Calculated properties

1. PdAl [No. 198], Pd–vacancy pair on the Al sublattice: DFT-r2SCAN (remark: not checked against measurements) activation volume for migration 4.5 Å3, harmonic transition state theory (hTST) attempt frequency 5.8 THz, absolute value of the saddle-point imaginary phonon frequency 3.1 THz
2. Al8Mo3 [No. 12], Mo–vacancy pair on the Al sublattice, β = 101°: DFT-r2SCAN (remark: not checked against measurements; a lower path may exist; uses lower magnetic states in which it wasn't relaxed; the path runs obliquely to this direction) saddle-point volume minus initial-state volume for a jump along c 3.8 Å3, effective attempt frequency from the Vineyard formula, c direction 450 THz, unstable-mode frequency (magnitude) at the saddle point for diffusion along [001] 4.0 THz
3. Al3Y [No. 194], missing Y atom: DFT-r2SCAN (remark: not checked against measurements; a lower path may exist) activation volume of migration in the basal plane 6.4 Å3, absolute value of the imaginary vibrational frequency at the transition state for diffusion within the basal plane 2.6 THz
4. lutetium monosilicide [No. 63], Lu–vacancy pair on the Si sublattice: DFT-r2SCAN (remark: not checked against measurements; a lower path may exist) migration volume ΔV_m along [010] 15.4 Å3, Vineyard attempt frequency along b 25 THz, absolute value of the imaginary vibrational frequency of the transition state for the hop along b 2.4 THz